First-principles data

| formula | space group | case | method | remark | result |
|---|---|---|---|---|---|
| LaAg6Al2 | P4/mmm | Ga substituting for Al, 1 in 8 | r2SCAN+SOC | doubtful: it includes the strain energy of another functional's geometry | substitution energy E_sub -0.18 eV |
| Ag4LiZn4 | I4/mmm | - | r2SCAN meta-GGA | - | a-axis lattice constant 8.231 Å; lattice parameter c 4.072 Å; theoretical density 8.425 g/cm^3; nearest-neighbor distance averaged over all atoms 2.674 Å; average nearest-neighbor distance around Ag (CN = 12) 2.820 Å |
| Mg2Pt9Zr | P4/mmm | neutral magnesium antisite on the platinum site (Mg_Pt) (site 1 of 4), cell size N_atoms = 24 | HSE12s | - | near-Fermi-level density of states (DOS, window half-width ≈ 0.4 eV) 0.478 states/eV per atom |
| Cu2S2SeSi (010) surface | Imm2 | 16.5 Å thick | mBEEF | - | ionization energy 4.84 eV |